Y$_{2}$Fe$_{2}$O$_{7}$ (Fd$\bar{3}$m, No. 227) / r2SCAN / calculated band gap of the insulating spin channel: 1.50 eV
Pu$_{3}$IBr$_{7}$ (Cm, No. 8) / r2SCAN+rVV10 / calculated band gap of the insulating spin channel: 4.77 eV
Ag$_{2}$NiRhF$_{8}$ (P2/m, No. 10) / r2SCAN / calculated band gap of the insulating spin channel: 1.98 eV
KTl$_{2}$ReBr$_{8}$ (P2/m, No. 10) / r2SCAN+rVV10 / calculated band gap of the insulating spin channel: 0.86 eV
dysprosium chromate (I4$_{1}$/amd, No. 141) / r2SCAN (remark: 4f levels left out) / calculated band gap of the insulating spin channel: 3.05 eV
Ag$_{2}$FeF$_{6}$ (C2/m, No. 12) / r2SCAN / calculated band gap of the insulating spin channel: 2.06 eV
VO2 (Pbca) / r2SCAN / calculated band gap of the insulating spin channel: 2.97 eV
V8O15 (P-1) / r2SCAN / calculated band gap of the insulating spin channel: 2.93 eV
NiIr$_{2}$F$_{9}$ (P321, No. 150) / r2SCAN+U / calculated band gap of the insulating spin channel: 2.52 eV